Relaxed structures from a DFT study of interstitial O near the interface of monoclinic HfO2(001) on amorphous SiO2

They can include metastable forms and reference structures, such as a clean host or a free molecule. Learned potentials proposed many of the starting structures, and made any amorphous part.

A periodic cell (Hf50O179Si39, net moment 2 μB), relaxed in r2SCAN:
268
Lattice="11.4649 0 0 0.1224 11.5557 0 0 0 26.6217" pbc="T T T"
O 10.521 1.854 0.114
O 0.561 4.081 0.117
O 7.959 8.869 0.12
O 3.462 11.295 0.082
O 6.139 4.025 0.184
O 6.889 6.318 0.205
O 1.178 6.733 0.223
O 2.884 8.605 0.172
O 2.798 2.251 0.547
O 9.645 5.342 0.472
O 0.593 9.327 0.533
O 7.423 0.179 0.735
Hf 5.653 11.289 0.737
Hf 9.98 9.041 0.981
Hf 7.752 4.623 1.221
Hf 3.322 6.702 1.164
Hf 0.781 2.232 1.257
Hf 9.106 0.822 1.41
Hf 4.647 3.13 1.459
Hf 0.086 5.583 1.613
O 5.25 6.667 1.616
Hf 2.413 10.097 1.585
O 8.276 2.732 1.739
O 3.41 4.727 1.731
Hf 6.88 7.829 1.655
O 1.2 0.312 1.79
O 5.782 9.541 1.798
O 10.615 7.365 2.016
O 5.457 1.429 2.407
O 10.118 10.698 2.413
O 0.882 3.767 2.594
O 7.837 6.098 2.639
O 3.27 8.36 2.642
O 10.804 1.748 2.745
O 8.585 8.665 2.707
O 3.927 10.956 2.738
O 6.239 4.047 2.757
O 1.721 6.291 2.782
O 8.192 0.629 3.321
O 3.552 2.825 3.306
O 10.356 5.142 3.27
O 1.249 9.745 3.296
Hf 0.205 0.004 3.668
Hf 7.127 2.334 3.66
Hf 2.594 4.582 3.73
O 6.122 7.684 3.697
Hf 4.891 9.299 3.748
Hf 9.48 6.994 3.754
Hf 3.995 0.999 4.066
Hf 8.665 10.323 4.082
Hf 10.846 3.348 4.179
Hf 6.301 5.703 4.18
Hf 1.776 7.944 4.175
O 1.941 0.77 4.416
O 4.292 5.448 4.425
O 6.647 10.185 4.379
O 8.837 3.091 4.481
O 11.238 7.566 4.579
O 5.881 1.338 5.051
O 1.308 3.618 5.132
O 10.554 10.552 5.056
O 8.235 5.942 5.191
O 3.667 8.236 5.185
O 11.145 1.469 5.339
O 4.375 10.707 5.339
O 6.583 3.797 5.356
O 2.038 6.07 5.41
O 8.943 8.41 5.367
O 3.599 1.996 5.943
O 1.369 8.971 5.945
O 8.29 11.266 5.948
O 10.493 4.366 5.988
O 5.944 6.517 6.11
Hf 1.593 1.727 6.298
Hf 8.463 4.073 6.349
Hf 6.289 10.976 6.29
Hf 3.916 6.355 6.383
Hf 10.842 8.628 6.35
Hf 9.904 0.418 6.718
Hf 5.321 2.748 6.715
Hf 0.766 5.06 6.807
Hf 7.69 7.34 6.794
Hf 3.121 9.652 6.757
O 6.671 9.107 7.048
O 2.131 11.433 7.045
O 8.95 2.232 7.112
O 4.314 4.504 7.103
O 11.306 6.856 7.238
O 6.215 1.043 7.661
O 1.648 3.344 7.727
O 10.881 10.274 7.657
O 8.577 5.644 7.807
O 4.002 7.946 7.781
O 4.777 10.525 7.932
O 0.098 1.288 7.952
O 7.002 3.633 7.982
O 2.439 5.919 8.043
O 9.34 8.199 8.021
O 8.841 0.096 8.533
O 2.015 9.3 8.521
O 4.297 2.438 8.556
O 11.16 4.715 8.645
O 6.682 7.051 8.702
Hf 7.91 1.878 8.899
Hf 5.663 8.81 8.939
Hf 1.089 11.111 8.884
Hf 3.317 4.202 8.974
Hf 10.225 6.522 9.075
Hf 4.705 0.598 9.288
Hf 0.161 2.892 9.38
Hf 7.101 5.211 9.444
Hf 9.385 9.831 9.357
Hf 2.496 7.554 9.461
O 2.705 0.259 9.667
O 7.386 9.568 9.69
O 5.088 4.907 9.841
O 9.633 2.453 9.862
O 0.528 7.108 9.923
O 11.267 10.125 10.214
O 6.594 0.841 10.252
O 2.028 3.172 10.31
O 8.965 5.401 10.437
O 4.434 7.737 10.396
O 0.456 0.992 10.549
O 7.33 3.298 10.532
O 5.133 10.232 10.511
O 2.825 5.602 10.638
O 9.685 7.939 10.708
O 4.318 1.607 11.08
O 2.115 8.844 11.114
O 8.968 10.95 11.139
O 11.254 3.856 11.271
Hf 2.312 1.204 11.534
O 6.707 6.099 11.514
Hf 9.216 3.626 11.6
Hf 4.703 5.919 11.629
Hf 7.056 10.462 11.592
Hf 0.117 8.262 11.706
Hf 6.131 2.193 11.793
Hf 10.749 11.534 11.837
Hf 3.86 9.463 11.906
Hf 1.558 4.585 12.034
Hf 8.409 7.018 12.349
O 7.507 8.742 12.327
O 3.028 11.141 12.358
O 5 3.846 12.483
O 1.462 6.889 12.579
O 10.995 9.835 12.721
O 9.634 1.653 12.801
O 7.207 0.665 12.88
O 2.534 2.881 12.851
O 7.602 3.071 13.05
O 4.016 7.706 13.003
O 0.692 0.657 13.148
O 9.359 4.92 13.112
O 10.475 7.067 13.137
O 5.464 10.498 13.088
O 3.285 5.39 13.272
Si 3.994 3.089 13.543
O 4.773 1.584 13.613
Si 2.719 6.884 13.592
Si 8.243 1.704 13.651
O 0.486 4.784 13.658
Si 10.599 5.595 13.927
Si 5.03 0.034 14.245
O 8.044 6.927 14.324
O 1.604 9.825 14.26
Si 0.832 11.29 14.467
O 3.879 3.513 15.053
O 2.313 7.405 15.073
O 3.932 10.999 15.086
O 10.793 11.025 15.069
O 8.193 1.681 15.276
O 6.133 0.244 15.395
O 10.443 5.46 15.531
Si 1.599 8.793 15.525
O 8.943 9.107 15.517
O 1.535 0.423 15.703
Si 8.178 7.67 15.731
O 11.507 8.612 15.893
Si 10.339 9.751 15.982
Si 6.881 1.388 16.24
Si 2.899 11.117 16.308
O 5.986 2.743 16.438
O 6.713 7.9 16.353
Si 4.592 3.591 16.486
O 2.401 9.604 16.693
O 4.75 5.173 16.763
O 8.938 6.877 16.955
Si 10.207 5.887 17.065
O 3.513 2.98 17.512
O 10.23 10.257 17.497
O 3.428 0.321 17.563
O 4.517 7.736 17.593
O 7.204 0.779 17.703
O 11.493 6.678 17.651
Si 6.033 8.326 17.74
Si 4.116 6.182 17.871
O 6.287 9.909 17.871
O 2.525 6.042 17.993
O 10.009 4.652 18.139
Si 3.076 1.692 18.366
O 1.499 1.69 18.681
Si 7.024 11.078 18.714
Si 1.154 6.391 18.763
O 6.588 7.664 19.128
Si 10.062 10.547 19.063
O 4.809 5.709 19.251
O 10.743 0.342 19.42
O 8.463 10.661 19.359
Si 10.692 4.355 19.611
O 3.977 1.743 19.688
O 0.645 5.145 19.662
O 1.355 7.688 19.69
Si 0.373 1.45 19.826
O 10.991 2.812 19.946
O 10.755 9.358 19.929
O 5.956 11.4 19.882
Si 6.05 6.412 20.002
O 7.261 5.368 20.185
Si 0.736 8.91 20.522
O 1.822 10.125 20.465
Si 4.823 0.808 20.688
O 9.735 4.867 20.809
O 1.168 1.005 21.19
Si 8.263 5.044 21.415
O 5.829 1.748 21.517
O 5.444 6.813 21.461
O 3.678 0.013 21.556
Si 2.197 11.252 21.585
O 5.162 4.201 22.048
O 7.718 3.661 22.121
O 0.558 8.496 22.085
Si 6.236 3.031 22.388
O 8.241 6.329 22.424
Si 5.053 5.729 22.599
O 1.731 10.634 23.034
O 3.617 5.938 23.259
Si 0.769 9.357 23.437
O 6.108 5.849 23.817
Si 7.49 6.657 23.841
O 6.12 2.463 23.915
O 10.803 9.843 23.989
O 7.195 8.193 24.23
O 10.149 0.741 24.337
O 11.311 3.025 24.448
O 1.874 4.643 24.502
O 8.298 10.459 24.517
O 3.604 1.449 24.641
O 1.378 8.437 24.624
Si 3.355 5.222 24.7
O 10.945 5.588 24.791
Si 9.827 10.806 24.822
Si 4.892 2.442 24.947
O 4.264 3.911 24.971
O 8.415 5.969 24.956
Si 0.455 4.368 25.123
Si 11.125 1.639 25.214
Si 7.309 9.424 25.296
O 1.153 1.061 25.658
Si 9.796 6.251 25.703
O 5.955 10.187 25.707
O 3.615 6.212 25.902
Si 2.776 1.074 25.985
O 10.179 7.769 25.997
Si 1.386 8.232 26.221
O 5.293 1.85 26.432
O 9.981 10.809 26.442

A periodic cell (Hf50O179Si39, charge -1, net moment 1 μB), relaxed in r2SCAN:
268
Lattice="11.4649 0 0 0.1224 11.5557 0 0 0 26.6217" pbc="T T T"
O 10.5 1.868 0.138
O 0.646 4.074 0.093
O 2.866 8.653 0.103
O 3.438 11.319 0.075
O 7.937 9.055 0.154
O 6.115 4.149 0.334
O 7.956 6.49 0.328
O 1.175 6.76 0.258
O 2.802 2.286 0.544
O 0.569 9.328 0.519
O 7.437 0.293 0.628
O 9.732 5.108 0.554
Hf 5.684 11.358 0.685
O 5.328 7.028 0.878
Hf 3.425 6.751 1.02
Hf 9.967 9.023 0.969
Hf 0.794 2.242 1.244
Hf 7.71 4.537 1.29
Hf 9.111 0.811 1.415
Hf 4.72 3.168 1.408
Hf 0.115 5.569 1.595
Hf 6.877 7.875 1.61
Hf 2.409 10.105 1.552
O 1.193 0.313 1.786
O 8.302 2.69 1.842
O 3.578 4.852 1.779
O 5.874 9.678 1.855
O 10.598 7.329 2.012
O 5.473 1.433 2.388
O 10.123 10.702 2.421
O 0.909 3.771 2.582
O 3.276 8.363 2.585
O 7.774 6.094 2.677
O 8.61 8.655 2.739
O 10.821 1.75 2.764
O 1.714 6.28 2.818
O 3.883 10.96 2.758
O 6.259 4.016 2.859
O 8.139 0.556 3.304
O 3.537 2.831 3.273
O 10.373 5.131 3.304
O 1.247 9.736 3.282
O 5.931 7.565 3.507
Hf 7.151 2.297 3.686
Hf 2.626 4.603 3.711
Hf 9.495 6.969 3.743
Hf 4.883 9.316 3.704
Hf 0.333 11.552 3.658
Hf 3.99 1.027 4.034
Hf 1.788 7.938 4.136
Hf 8.677 10.291 4.089
Hf 10.864 3.347 4.176
Hf 6.329 5.682 4.23
O 1.944 0.771 4.422
O 8.857 3.046 4.533
O 4.317 5.395 4.497
O 6.668 10.039 4.456
O 11.245 7.571 4.578
O 5.874 1.308 5.055
O 1.317 3.622 5.13
O 10.556 10.539 5.062
O 8.245 5.925 5.219
O 3.664 8.232 5.166
O 4.384 10.704 5.34
O 11.154 1.455 5.356
O 6.607 3.776 5.419
O 2.053 6.072 5.432
O 8.956 8.385 5.396
O 3.605 2.021 5.931
O 1.379 8.973 5.936
O 8.289 11.287 5.943
O 10.509 4.355 6.01
O 5.958 6.588 6.1
Hf 1.601 1.725 6.289
Hf 10.865 8.616 6.345
Hf 6.289 10.954 6.289
Hf 8.487 4.051 6.375
Hf 3.925 6.353 6.384
Hf 9.91 0.405 6.715
Hf 5.324 2.735 6.724
Hf 3.129 9.646 6.735
Hf 0.782 5.052 6.799
Hf 7.718 7.336 6.817
O 4.361 4.519 7.148
O 6.717 9.114 7.109
O 2.148 11.433 7.053
O 8.977 2.221 7.153
O 11.317 6.847 7.249
O 6.222 1.039 7.675
O 1.661 3.344 7.732
O 10.89 10.269 7.661
O 8.589 5.638 7.833
O 4.012 7.952 7.782
O 4.787 10.517 7.939
O 0.111 1.282 7.964
O 7.024 3.619 8.021
O 9.359 8.188 8.049
O 2.453 5.916 8.059
O 8.839 0.075 8.541
O 2.017 9.29 8.517
O 4.29 2.423 8.562
O 11.17 4.705 8.659
O 6.678 7.031 8.72
Hf 7.921 1.863 8.914
Hf 5.675 8.803 8.945
Hf 1.1 11.102 8.878
Hf 3.328 4.198 8.98
Hf 10.241 6.509 9.082
Hf 4.718 0.588 9.289
Hf 0.171 2.882 9.38
Hf 9.392 9.823 9.362
Hf 7.111 5.197 9.458
Hf 2.505 7.553 9.456
O 2.718 0.238 9.68
O 7.4 9.54 9.729
O 9.645 2.432 9.891
O 5.099 4.883 9.873
O 0.541 7.103 9.934
O 11.271 10.116 10.219
O 6.6 0.827 10.269
O 2.032 3.161 10.316
O 4.434 7.724 10.407
O 8.971 5.392 10.461
O 5.144 10.222 10.523
O 0.469 0.98 10.554
O 7.343 3.285 10.557
O 2.831 5.589 10.652
O 9.697 7.924 10.73
O 4.327 1.606 11.086
O 2.12 8.846 11.118
O 8.974 10.947 11.152
O 11.263 3.851 11.284
Hf 2.323 1.193 11.53
O 6.711 6.098 11.535
Hf 9.226 3.615 11.613
Hf 4.708 5.912 11.639
Hf 7.068 10.446 11.608
Hf 0.126 8.258 11.71
Hf 6.139 2.183 11.805
Hf 10.756 11.531 11.836
Hf 3.863 9.458 11.909
Hf 1.565 4.576 12.036
Hf 8.423 7.006 12.35
O 7.534 8.737 12.361
O 3.042 11.138 12.378
O 5.008 3.835 12.509
O 1.47 6.89 12.587
O 11.011 9.836 12.728
O 9.642 1.643 12.823
O 2.536 2.871 12.85
O 7.213 0.655 12.898
O 4.018 7.711 13.021
O 7.608 3.063 13.07
O 9.374 4.908 13.128
O 5.473 10.48 13.105
O 0.698 0.655 13.152
O 10.487 7.062 13.154
O 3.292 5.389 13.288
Si 3.993 3.068 13.547
O 4.776 1.567 13.619
Si 2.723 6.883 13.602
Si 8.248 1.695 13.666
O 0.503 4.783 13.673
Si 10.613 5.589 13.937
Si 5.031 0.021 14.252
O 8.052 6.904 14.33
O 1.607 9.822 14.271
Si 0.832 11.286 14.466
O 3.843 3.464 15.062
O 2.311 7.403 15.086
O 3.932 10.995 15.1
O 10.791 11.025 15.069
O 8.19 1.675 15.294
O 6.129 0.238 15.408
O 10.452 5.455 15.543
Si 1.601 8.793 15.537
O 8.948 9.097 15.513
O 1.529 0.421 15.707
Si 8.179 7.662 15.725
O 11.509 8.62 15.913
Si 10.336 9.754 15.982
Si 6.871 1.389 16.248
O 6.711 7.91 16.336
Si 2.894 11.119 16.314
O 5.975 2.747 16.437
Si 4.574 3.586 16.48
O 4.717 5.179 16.709
O 2.401 9.607 16.706
O 8.927 6.87 16.958
Si 10.2 5.885 17.072
O 3.514 2.993 17.536
O 10.207 10.277 17.491
O 3.417 0.333 17.568
O 4.511 7.736 17.571
O 7.183 0.786 17.716
O 11.478 6.684 17.662
Si 6.029 8.325 17.724
Si 4.104 6.181 17.836
O 6.28 9.907 17.872
O 2.513 6.049 17.983
O 10.005 4.65 18.146
Si 3.067 1.7 18.379
O 1.489 1.702 18.69
Si 7.01 11.078 18.721
Si 1.148 6.397 18.765
O 6.586 7.646 19.099
Si 10.052 10.558 19.059
O 4.817 5.679 19.193
O 10.731 0.354 19.419
O 8.452 10.667 19.363
Si 10.685 4.364 19.623
O 3.965 1.74 19.701
O 0.641 5.152 19.666
O 1.356 7.698 19.682
Si 0.364 1.458 19.837
O 10.752 9.365 19.909
O 5.938 11.391 19.887
O 10.984 2.821 19.962
Si 6.04 6.391 19.965
O 7.25 5.346 20.151
Si 0.729 8.917 20.516
O 1.814 10.133 20.463
Si 4.814 0.806 20.701
O 9.722 4.888 20.81
O 1.16 1.004 21.196
Si 8.24 5.053 21.402
O 5.398 6.812 21.398
O 5.831 1.749 21.509
O 3.667 0.012 21.566
Si 2.185 11.249 21.598
O 5.175 4.216 22.006
O 7.713 3.667 22.115
O 0.534 8.497 22.069
Si 6.228 3.041 22.381
O 8.165 6.364 22.371
Si 5.003 5.741 22.552
O 1.711 10.619 23.033
O 3.53 5.882 23.135
Si 0.735 9.346 23.434
O 6.016 5.944 23.787
Si 7.458 6.648 23.825
O 6.075 2.49 23.903
O 10.772 9.845 23.97
O 10.153 0.748 24.339
O 7.255 8.17 24.314
O 1.723 4.648 24.358
O 11.187 3.066 24.47
O 8.287 10.493 24.485
O 3.533 1.459 24.589
Si 3.216 5.185 24.581
O 1.323 8.41 24.609
O 8.365 5.787 24.829
Si 9.817 10.819 24.821
Si 4.824 2.446 24.915
O 4.176 3.915 24.912
O 10.814 5.629 24.955
Si 0.352 4.417 25.126
Si 11.089 1.675 25.232
Si 7.306 9.48 25.302
O 1.131 1.125 25.676
O 5.929 10.229 25.656
O 3.422 6.206 25.756
Si 9.547 6.201 25.887
Si 2.77 1.109 25.983
O 10.062 7.73 26.048
Si 1.365 8.231 26.212
O 5.216 1.823 26.376
O 9.989 10.811 26.435

A periodic cell (Hf50O179Si39, charge +2), relaxed in r2SCAN:
268
Lattice="11.4649 0 0 0.1224 11.5557 0 0 0 26.6217" pbc="T T T"
O 10.508 1.867 0.136
O 0.6 4.1 0.07
O 2.907 8.685 0.108
O 7.97 8.808 0.093
O 3.498 11.382 0.127
O 1.211 6.785 0.256
O 6.496 4.638 0.383
O 9.799 5.413 0.381
O 0.615 9.342 0.545
O 2.805 2.32 0.589
O 7.456 0.264 0.652
O 5.462 6.999 0.724
Hf 5.697 11.387 0.702
Hf 3.544 6.811 0.979
Hf 10.024 9.021 0.988
Hf 0.781 2.238 1.259
Hf 9.155 0.743 1.41
Hf 8.351 4.544 1.506
Hf 4.608 3.139 1.565
Hf 0.186 5.605 1.564
Hf 2.412 10.109 1.575
Hf 6.825 7.988 1.655
O 1.203 0.324 1.796
O 3.634 4.916 1.796
O 8.355 2.631 1.875
O 5.853 9.723 1.893
O 10.62 7.334 2.026
O 5.421 1.399 2.45
O 10.14 10.665 2.422
O 7.745 6.208 2.492
O 0.869 3.8 2.587
O 3.27 8.335 2.583
O 6.278 3.973 2.742
O 8.605 8.662 2.737
O 10.813 1.723 2.752
O 3.845 10.929 2.828
O 1.652 6.257 2.869
O 10.041 4.939 2.951
O 8.126 0.523 3.296
O 3.473 2.815 3.252
O 1.237 9.725 3.289
O 5.851 7.549 3.462
Hf 7.114 2.246 3.7
Hf 9.455 6.989 3.731
Hf 0.327 11.538 3.682
Hf 2.572 4.626 3.767
Hf 4.831 9.321 3.774
Hf 3.957 0.992 4.1
Hf 8.652 10.29 4.128
Hf 10.828 3.307 4.176
Hf 6.285 5.669 4.166
Hf 1.757 7.934 4.158
O 1.92 0.757 4.445
O 8.829 2.993 4.524
O 4.306 5.347 4.493
O 6.641 9.999 4.479
O 11.213 7.479 4.585
O 5.857 1.29 5.077
O 1.281 3.615 5.123
O 8.199 5.91 5.101
O 10.542 10.539 5.068
O 3.634 8.234 5.176
O 11.125 1.478 5.344
O 6.577 3.767 5.36
O 2.06 6.051 5.436
O 8.94 8.364 5.374
O 4.364 10.71 5.376
O 3.577 2.036 5.926
O 10.466 4.446 5.886
O 1.343 8.95 5.939
O 8.268 11.28 5.949
O 5.942 6.577 6.036
Hf 1.575 1.717 6.321
Hf 6.271 10.935 6.335
Hf 8.454 4.043 6.351
Hf 3.919 6.335 6.407
Hf 10.834 8.595 6.369
Hf 9.891 0.402 6.739
Hf 5.311 2.73 6.743
Hf 0.75 5.048 6.813
Hf 7.681 7.322 6.806
Hf 3.095 9.631 6.778
O 8.976 2.239 7.147
O 6.704 9.097 7.115
O 2.126 11.422 7.058
O 4.363 4.516 7.156
O 11.32 6.847 7.263
O 6.202 1.024 7.682
O 1.634 3.336 7.725
O 10.868 10.251 7.663
O 8.56 5.63 7.771
O 3.993 7.928 7.785
O 0.089 1.268 7.959
O 6.996 3.606 7.991
O 9.337 8.171 8.035
O 4.769 10.492 7.953
O 2.43 5.892 8.058
O 8.82 0.071 8.535
O 1.998 9.275 8.537
O 4.265 2.408 8.552
O 11.116 4.677 8.611
O 6.65 7.009 8.687
Hf 7.902 1.86 8.925
Hf 1.077 11.095 8.903
Hf 3.315 4.186 8.997
Hf 5.657 8.785 8.97
Hf 10.218 6.5 9.089
Hf 4.693 0.576 9.311
Hf 0.144 2.874 9.394
Hf 9.375 9.81 9.377
Hf 7.085 5.185 9.457
Hf 2.485 7.523 9.479
O 2.695 0.234 9.68
O 7.384 9.524 9.73
O 9.626 2.419 9.889
O 5.081 4.867 9.876
O 0.517 7.071 9.946
O 11.262 10.101 10.227
O 6.585 0.821 10.273
O 2.016 3.153 10.315
O 8.955 5.374 10.42
O 4.419 7.716 10.412
O 7.324 3.277 10.545
O 5.131 10.212 10.532
O 0.448 0.974 10.554
O 2.822 5.584 10.657
O 9.673 7.92 10.723
O 4.308 1.599 11.086
O 2.107 8.811 11.144
O 8.965 10.938 11.145
O 11.248 3.85 11.273
Hf 2.303 1.19 11.548
O 6.704 6.085 11.521
Hf 9.206 3.606 11.616
Hf 7.052 10.462 11.614
Hf 4.702 5.887 11.665
Hf 0.097 8.253 11.727
Hf 6.124 2.179 11.821
Hf 3.874 9.432 11.934
Hf 10.741 11.532 11.857
Hf 1.562 4.562 12.04
O 7.502 8.732 12.348
Hf 8.405 7.002 12.364
O 3.038 11.114 12.353
O 4.995 3.832 12.512
O 1.465 6.895 12.599
O 10.978 9.826 12.732
O 9.639 1.648 12.813
O 7.213 0.656 12.893
O 2.531 2.866 12.859
O 4.026 7.671 13.024
O 0.716 0.639 13.139
O 7.608 3.06 13.06
O 9.353 4.928 13.11
O 5.463 10.487 13.102
O 10.473 7.069 13.152
O 3.266 5.369 13.291
O 4.769 1.563 13.62
Si 3.987 3.067 13.574
Si 2.723 6.868 13.629
Si 8.25 1.694 13.674
O 0.485 4.812 13.655
Si 10.585 5.599 13.948
Si 5.038 0.02 14.275
O 8.058 6.936 14.336
O 1.609 9.82 14.265
Si 0.855 11.293 14.481
O 3.866 3.485 15.08
O 2.307 7.403 15.095
O 3.941 10.974 15.102
O 10.807 11.044 15.059
O 8.208 1.669 15.291
O 6.149 0.238 15.408
O 10.43 5.435 15.541
Si 1.598 8.798 15.547
O 8.949 9.131 15.497
O 1.561 0.431 15.705
Si 8.203 7.694 15.748
O 11.502 8.63 15.901
Si 10.341 9.777 15.982
Si 6.894 1.384 16.262
Si 2.915 11.119 16.332
O 6.004 2.744 16.427
O 6.737 7.903 16.361
Si 4.611 3.591 16.503
O 4.776 5.177 16.748
O 2.4 9.611 16.71
O 8.991 6.915 16.957
Si 10.237 5.894 17.082
O 10.219 10.296 17.487
O 3.458 0.331 17.572
O 3.556 2.99 17.553
O 0.095 6.655 17.618
O 4.553 7.731 17.618
O 7.206 0.784 17.725
Si 6.067 8.326 17.758
Si 4.165 6.172 17.884
O 6.317 9.908 17.885
O 2.578 6.024 18.022
O 10.018 4.685 18.174
Si 3.112 1.696 18.395
O 1.533 1.691 18.696
Si 7.043 11.077 18.738
Si 1.198 6.388 18.763
O 6.649 7.653 19.13
Si 10.079 10.564 19.063
O 4.889 5.682 19.244
O 10.769 0.35 19.424
O 8.484 10.673 19.379
Si 10.725 4.368 19.633
O 4.012 1.735 19.719
O 0.675 5.159 19.675
O 1.385 7.701 19.671
Si 0.398 1.459 19.832
O 11.018 2.821 19.946
O 10.78 9.361 19.901
O 5.973 11.381 19.907
Si 6.116 6.4 20.001
O 7.329 5.367 20.224
Si 0.757 8.918 20.5
O 1.842 10.135 20.468
Si 4.848 0.79 20.719
O 9.794 4.867 20.861
O 1.188 1.016 21.203
Si 8.319 5.02 21.453
O 5.502 6.802 21.462
O 3.694 0.011 21.588
O 5.866 1.708 21.567
Si 2.211 11.26 21.589
O 5.232 4.18 22.047
O 0.563 8.502 22.065
O 7.773 3.632 22.151
Si 6.29 3.003 22.403
O 8.291 6.286 22.501
Si 5.089 5.707 22.574
O 1.728 10.646 23.04
O 3.613 5.85 23.167
Si 0.771 9.363 23.411
O 6.098 5.869 23.841
Si 7.475 6.69 23.847
O 6.141 2.492 23.953
O 10.801 9.834 23.98
O 7.143 8.233 24.187
O 10.163 0.727 24.363
O 1.889 4.473 24.414
O 11.208 3.045 24.451
O 8.302 10.463 24.536
Si 3.319 5.179 24.611
O 1.372 8.441 24.605
O 3.65 1.536 24.706
O 10.983 5.624 24.705
Si 9.838 10.791 24.823
Si 4.939 2.519 25.003
O 4.356 4.014 25.102
Si 0.452 4.363 25.064
O 8.363 6.149 25.089
Si 11.106 1.661 25.225
Si 7.302 9.426 25.279
Si 9.861 6.33 25.62
O 1.164 1.152 25.695
O 3.402 6.269 25.741
O 5.968 10.198 25.743
Si 2.791 1.149 26.018
O 10.276 7.828 25.961
Si 1.403 8.261 26.197
O 7.365 3.999 26.265
O 5.362 2.031 26.521
O 9.988 10.788 26.456
